{"compound": "the gas-phase silylation InCl3 + SiH4 → In(SiH3)Cl2 + HCl", "method": "ωB97M-V//ωB97X-D3(BJ)", "remark": "not checked against measurements", "enthalpy change from reactants to products at 298 K [kJ mol⁻¹]": 54.0, "ΔrG(100 °C, 1 bar) [kJ mol⁻¹]": 46.7, "ΔrG(200 °C, 1 bar) [kJ mol⁻¹]": 45.0, "ΔrG(300 °C, 1 bar) [kJ mol⁻¹]": 43.1, "ΔrG(400 °C, 1 bar) [kJ mol⁻¹]": 41.3}
{"compound": "Si(SiH3)2(OH)-SiH3 + H2O (F⁻-assisted aqueous Si–Si cleavage, Si cluster model)", "system": "3 further explicit waters, etchant at 1 mol/L, direct path with no adduct", "method": "ωB97M-V/SMD//B3LYP-D4", "remark": "this method missed its lab check; the change with temperature is unreliable", "overall free-energy barrier ΔG‡ (80 °C, largest climb from the reactants or any earlier minimum) [kJ mol⁻¹]": 93.7, "log10 of the Eyring rate constant per bond (s⁻¹) at 80 °C and 1 M etchant": -1.0}
{"compound": "hafnium zirconate", "space_group": "Pc, monoclinic", "system": "S_O, an ordered alloy, in its lowest form at each charge", "method": "DFT-HSE06", "remark": "not checked against measurements", "relaxation volume (charge state -1, electron reservoir at the VBM) [Å^3]": 11.7, "relaxation volume of the defect with charge -1, electron chemical potential at the CBM [Å^3]": 10.0}
{"compound": "an isolated pair of neutral K and As atoms", "system": "lowest electronic state found, spin-unrestricted", "method": "scalar-relativistic MP2", "remark": "unlike r2SCAN's", "net unpaired electron count at an internuclear distance of 0.8 Å": 0.00}
{"compound": "Mo/NiAl(110) (single adatom, bare surface)", "method": "transition-state theory on RPBE with r²SCAN+rVV10's prefactor", "remark": "the same calculation in r2SCAN+rVV10 missed its lab check on barriers; functionals disagree on its spin", "rate constant k_hop(25 °C) per path, easiest direction [s⁻¹]": 170000, "rate constant k_hop(100 °C) per path, easiest direction [s⁻¹]": 4.7e+06, "rate constant k_hop(250 °C) per path, easiest direction [s⁻¹]": 2e+08, "rate constant k_hop(400 °C) per path, easiest direction [s⁻¹]": 1.6e+09}
{"compound": "amorphous In-Ga-Zn oxide (In:Ga:Zn = 1:3:6)", "system": "Ga atom (bonded to 5 O at 1.80 to 2.34 Å), defect-free, quenched sample 1", "method": "r²SCAN with semicore states", "remark": "such values missed their lab check; a learned potential made the glass", "gallium-71 quadrupolar coupling C_Q [MHz]": 25.1}
{"compound": "[Zr(C4H4O6)(H2O)6]2+ (solvent: water)", "system": "square antiprismatic, singlet, ligand bound by 1 alcohol O and 1 carboxyl O, protonated at alcohol O and carboxyl O; ligand, in any protonation state: L-tartrate", "method": "ωB97M-V/SMD//B3LYP-D4 with no outer waters", "Wiberg bond order from Zr to the ligand's alcohol O": 0.85, "WBI of the Zr–O bond to the ligand's carboxyl group": 0.54, "lowest Zr–OH2 Wiberg bond index": 0.32, "maximum zirconium–water bond order (Wiberg)": 0.38}
{"compound": "InGaZnO4 in the amorphous state", "system": "O atom (neighbours Ga at 1.83 Å (which has 4 O), Zn at 1.91 Å (3 O), In at 2.03 Å (3 O); 2.98 Å from the defect) at an O vacancy holding one H (charge 0; as H on metal; the missing O was bonded to 3 In and 1 Zn; nearest metals In at 2.1 Å, Zn at 2.3 Å, In at 2.5 Å, In at 2.8 Å and Ga at 3.0 Å)", "method": "HSE06 on r²SCAN geometries", "remark": "a learned potential made the glass; this form is never the stable one in HSE06", "integrated s spin density within the atom's PAW sphere [electrons]": 0.005, "p component of the local spin magnetization in the PAW sphere [electrons]": 0.060}
{"compound": "amorphous TiO2 with 4.1 OH per nm²", "system": "reaction O-H* + HfCp2Cl2 → O-Hf(C5H5)2Cl* + HCl (HfCp2Cl2 = dichlorobis(cyclopentadienyl)hafnium), 1.46 nm² cell", "method": "optB88-vdW//r²SCAN+rVV10", "remark": "r2SCAN+rVV10 missed its lab check on barriers; a lower path may exist; one patch of a glass that a learned potential made; the saddle covers only part of the step", "activation barrier relative to the adsorbed state [eV]": 0.70, "apparent barrier (transition state vs. separated reactants) [eV]": -0.79}
{"compound": "NHNH* on Pt(111)", "method": "RPBE//rev-vdW-DF2", "remark": "the same calculation in rev-vdW-DF2 missed its lab check", "adsorption energy E_ads (negative = bound) [eV]": -0.63, "ΔEf [NH3(g)/H2(g) reference] [eV]": 2.62}
{"compound": "gaseous GeF(OH)3⁻", "system": "doublet, anion of: fluorotrihydroxygermane", "method": "ωB97X-D3(BJ)", "r(Ge-F) [Å]": 1.946, "minimum Ge–O distance between central atom and ligand [Å]": 1.817, "largest Ge–O separation between centre and ligand [Å]": 1.871, "F-Ge-O bond angle (min.) [deg]": 89, "largest F–Ge–O bond angle [deg]": 172, "smallest oxygen–germanium–oxygen angle [deg]": 93}
{"compound": "amorphous SiO2 surface bearing 4.1 OH groups per nm²", "system": "reaction O-H* + SiHCl3 → O-SiHCl2* + HCl (first ligand exchange), 1.45 nm² cell", "method": "transition-state theory on rev-vdW-DF2//r²SCAN+rVV10", "remark": "r2SCAN+rVV10 missed its lab check on barriers; one patch of a glass that a learned potential made", "log10 of the rate constant in s⁻¹ from the adsorbed state at 300 °C": 3.2, "log10 of the rate constant in s⁻¹ from the adsorbed state at 400 °C": 4.4}
{"compound": "gaseous Ru(CO)2(PH3)⁻", "system": "doublet, anion of: dicarbonyl(phosphine)ruthenium", "method": "ωB97X-D3(BJ)", "Hirshfeld atomic charge of Ru [e]": -0.10, "Hirshfeld charge q(CO) of each carbonyl ligand [e]": -0.41, "Hirshfeld fragment charge q(phosphine) [e]": -0.09, "Hirshfeld spin population on the Ru atom": 0.67, "spin population of each coordinated CO from Hirshfeld analysis": 0.12, "Hirshfeld spin population summed over the atoms of the phosphine ligand": 0.10}
{"compound": "RhAl", "space_group": "Pm-3m", "system": "free-standing 0.63 nm thick (110) film, 3 atomic layers, with 8 F atoms/nm² adsorbed in an ordered layer on the top face", "method": "DFT-r2SCAN", "remark": "this method missed its lab check on elements' work functions", "(Φ_top + Φ_bottom)/2 [eV]": 5.80}
{"compound": "initially clean monoclinic HfO2(-111) with 3.1 O per nm² each replaced by 2 F", "system": "reaction O(surface) + 2 HF(g) → 2 F(surface) + H2O(g), 1.31 nm² cell", "method": "r²SCAN+rVV10", "remark": "not checked against measurements", "mean reaction energy between zero coverage and this coverage [eV]": -2.39, "ΔEr averaged over the coverage interval starting at 1.5 nm⁻² and ending at this coverage [eV]": -2.16}
{"compound": "isolated neutral Y–Sb diatomic system", "system": "lowest electronic state found, head-on collision, by centre-of-mass energy", "method": "scalar-relativistic Hartree-Fock", "remark": "not checked against measurements", "r_min(E = 1 eV) [Å]": 2.317, "r_min(E = 3 eV) [Å]": 2.152, "r_min(E = 10 eV) [Å]": 1.883, "r_min(E = 30 eV) [Å]": 1.579, "r_min(E = 100 eV) [Å]": 1.242, "r_min(E = 300 eV) [Å]": 0.954}
{"compound": "clean (111) surface of copper in comparison with amorphous HfO2 bearing 6.7 OH per square nanometer", "system": "initial uptake of HfCl4 after the inhibitor pyrrole (100 Pa; a layer with a one-molecule gap in each cell wherever it stays), precursor at 10 Pa", "method": "transition-state theory on r²SCAN+rVV10 (no better than guessing on published processes)", "remark": "this method missed its lab check on sticking probabilities; first steps on ideal surfaces, not a film's selectivity; one patch of a glass that a learned potential made; this approach missed its lab check on selectivity; uptake on Cu(111) is rough; uptake on HfO2 is rough", "log10(R_Cu(111)/R_HfO2) for uptake at 150 °C": 0.0}
{"compound": "gas-phase dissociation AsH(OMe) → AsH + OCH3", "method": "B2GP-PLYP-D3(BJ)//ωB97X-D3(BJ)", "remark": "not checked against measurements", "BDE at 0 K [eV]": 2.80}
{"compound": "GaN (10-10) surface, bare before adsorption, with 2.0 × 10¹⁴ F atoms/cm² adsorbed", "system": "0.99 nm² cell", "method": "HSE06//r²SCAN+rVV10", "valence band maximum of the slab's upper half relative to vacuum [eV]": -7.54, "LUMO energy of the top half of the slab with respect to the vacuum level [eV]": -5.62}
{"compound": "In-Ga-Zn oxide (amorphous, 2:1:3 metal atomic ratio)", "system": "O atom (bonded to 3 In and 1 Zn; 2.83 Å from the defect) at an O vacancy (charge +2; the missing O was bonded to 2 In and 2 Zn; nearest metals Zn at 2.5 Å, Zn at 2.5 Å, In at 2.5 Å, In at 3.0 Å and Zn at 3.1 Å)", "method": "DFT-r2SCAN", "remark": "such values missed their lab check; a learned potential made the glass", "¹⁷O quadrupolar coupling constant C_Q [MHz]": -2.75, "EFG tensor asymmetry": 0.74}
{"compound": "Si(100)-(2×1), with one H on each dimer atom", "system": "etch step F2(g) → F (on a further Si and a further Si) + F (on the site's own Si), with the surface's Si-Si parted (the first reaction of F2 near the Si-Ge dimer bond of (*Ge)2(*GeH)SiH; Ge in place of three of the site's Si neighbours), 1.18 nm² cell", "method": "RPBE//r²SCAN+rVV10", "remark": "not checked against measurements", "ΔE from the separated reactants to the product [eV]": -5.23}
{"compound": "SiO2-on-Si3N4 structure (model no. 2)", "system": "N atom (bonded to 3 Si at 1.70 to 1.84 Å; 1.7 Å from the defect's centre; 1.3 Å into the amorphous Si3N4 from the interface) at a Si dangling bond (backed by three N) (charge +1; 2.5 Å into the amorphous Si3N4 from the interface) in a stack", "method": "DFT-HSE06", "remark": "one small model of the interface", "ground-state IAO charge of N [e]": -1.06}
{"compound": "H-passivated Ge(100)-2×1 with each dimer atom bonded to one H", "system": "butanethiol adsorbed, 1.28 nm² cell", "method": "HSE06-D3(BJ)//r²SCAN+rVV10", "remark": "not checked against measurements", "molecular ΔE_ads (negative for binding) [eV]": -0.52}
{"compound": "Al-site Zn in the Σ5 (310)/[001] symmetric tilt GB of RuAl with the CsCl structure", "system": "3.55 solute atoms per nm²", "method": "LAK + Landauer transport", "remark": "the same calculation in r2SCAN missed its lab check on pure metals' clean boundaries; may not be converged", "ΔRA relative to the clean boundary [fΩ m²]": 0.23, "resistance–area product (RA) [fΩ m²]": 2.79, "mean reflection coefficient for electrons [%]": 78.4, "G/A (Landauer) [×10¹⁵ S/m²]": 0.2806}